Calculated properties

## LiNbO3-type ZnTiO₃
r2SCAN with the gap of HSE06, with independent particles results
film k at 193 nm: 1.25
optical constant n of the film at a wavelength of 193 nm: 2.15

## Pd₉In₇Se₄ [R3̄m], spin-orbit: if heavy
r²SCAN results
r2SCAN resistivity of a square wire of width 8 nm at 300 K, including any spin-orbit correction: 129.8 μΩ·cm

## chalcopyrite CdGeAs₂
r²SCAN results
D_calc: 5.50 g/cm³
formation energy with respect to competing phases: -21 meV atom⁻¹
crystal binding energy relative to isolated atoms: 2.82 eV/atom
measured: density = 5.6 g/cm³ (chalcopyrite, 298 K, crystalline)

## AgAuZn₂ [Fm3̄m]
phonons alone in r2SCAN, at 300 K results
r2SCAN electron mean free path at 300 K: 13.8 nm

## KZn₂ScO₄ [R3̄m], temperature: 300
Boltzmann equation in PET-MAD, on a structure that the potential relaxed and DFT didn't results
average lattice thermal conductivity at 300 K from the Boltzmann transport equation with a machine-learned potential: 13.37 W m⁻¹ K⁻¹
largest principal value of the lattice thermal conductivity tensor at 300 K (machine learning interatomic potential, phonon BTE): 17.39 W m⁻¹ K⁻¹
MLIP-BTE phonon thermal conductivity at 300 K, minimised over all directions: 5.33 W m⁻¹ K⁻¹
max-to-min anisotropy ratio of the phonon thermal conductivity at 300 K from BTE calculations with a machine-learned force field: 3.26
average isotopically pure lattice thermal conductivity at 300 K (BTE, machine-learning potential): 13.81 W m⁻¹ K⁻¹
mean relative phonon linewidth at 300 K (BTE, machine-learning potential): 1.80 %

## In₃O₄ [Fd3̄m]
linear response in PBEsol results
electron-phonon coupling parameter λel-ph: 1.91

## Rb₂K₄O [I4/mmm], (101) facet
r²SCAN results
surface formation energy: 0.12 J m⁻²

## Bi2MgO6 [P42/mnm], (213) surface
r²SCAN results
valence band maximum below the vacuum level: 6.30 eV

## NaLiBeF₄ [Pnma]
r²SCAN results
E_f: -3.29 eV/atom

## BaB₂C₈ [P2₁/c]
HSE results
computed smallest direct band-gap energy Eg,dir: 0.79 eV
D_calc: 2.88 g/cm³
formation energy with respect to competing phases: 3 meV atom⁻¹

## NaBa₄Be₂Zr₂B₆O₁₈Cl₃ [P4₂nm]
r²SCAN results
minimum principal converse piezoelectric coefficient d with the field along the polar axis: -8.0 pC/N
k²_max (thickness-shear mode): 15.8 %
maximum effective transverse piezoelectric coefficient e31,f: 0.79 C m⁻²
max. harvester FoM e31,f²/ε: 6.2 GPa

## BiSc₃Se₆ [R3̄]
HSE results
computed electronic band gap: 1.67 eV

## Na₃Li(N₃)₄ [P422]
r²SCAN results
E_f: -0.09 eV/atom

## ScGa₂RhO₆ [P3̄m1], temperature: 300
Boltzmann equation in PET-MAD, on a structure that the potential relaxed and DFT didn't results
average lattice thermal conductivity at 300 K from the Boltzmann transport equation with a machine-learned potential: 21.15 W m⁻¹ K⁻¹
largest principal value of the lattice thermal conductivity tensor at 300 K (machine learning interatomic potential, phonon BTE): 24.38 W m⁻¹ K⁻¹
MLIP-BTE phonon thermal conductivity at 300 K, minimised over all directions: 14.69 W m⁻¹ K⁻¹
max-to-min anisotropy ratio of the phonon thermal conductivity at 300 K from BTE calculations with a machine-learned force field: 1.66
average isotopically pure lattice thermal conductivity at 300 K (BTE, machine-learning potential): 21.30 W m⁻¹ K⁻¹
mean relative phonon linewidth at 300 K (BTE, machine-learning potential): 2.16 %

## In₄C₆Te₅ [R3m]
r2SCAN+rVV10 results
V/N: 24.8 Å³/atom

## SmScO₃ [Pnma]
r²SCAN results
compression modulus: 177 GPa

## CaZrSiF2 [P3m1], (11-20) surface
r²SCAN results
surface formation energy: 0.74 J m⁻²

## NaHo₂Te₃ [P3m1]
r²SCAN results
E_f: -1.54 eV/atom

## CsGa5Te8 [I-4m2], temperature: 600, bands: hse06, carriers: holes, doping: 19
strained cells' levels (r2SCAN, without spin-orbit coupling) results
deformation potential E_def of the valence band: 1.2 eV

## Cu₄Ge₂HI₄Br [P3̄m1]
HSE06+D3 results
computed electronic band gap: 0.21 eV

## Mg₅Te₄S [I4̄m2], (101) facet
r2SCAN+rVV10 results
surface formation energy: 0.56 J m⁻²

## Li₄RuBe₁₂Al₁₂ [I4̄3m]
r²SCAN results
computed electronic band gap: 0.00 eV

## W₂MoO₉ [P2]
HSE results
E_f: -2.02 eV/atom

## Al₂SiTe [I4̄2d], temperature: 300
r2SCAN+rVV10 results
phonon thermal conductivity κph in the direction where it is highest, from the Boltzmann equation with r2SCAN at 300 K: 16.61 W m⁻¹ K⁻¹
mean κ_lat at 300 K with no phonon–isotope scattering (r2SCAN phonon BTE): 16.87 W m⁻¹ K⁻¹
four-phonon contribution to the total scattering rate of heat-carrying phonons at 300 K (BTE, r2SCAN): 8.2 %
thermal-conductivity-weighted median phonon mean free path at 300 K from r2SCAN BTE calculations: 195.3 nm
lattice thermal conductivity along the a axis at 300 K from the Boltzmann transport equation with r2SCAN: 16.61 W m⁻¹ K⁻¹
BTE-calculated b-direction phonon thermal conductivity κph at 300 K in r2SCAN: 16.61 W m⁻¹ K⁻¹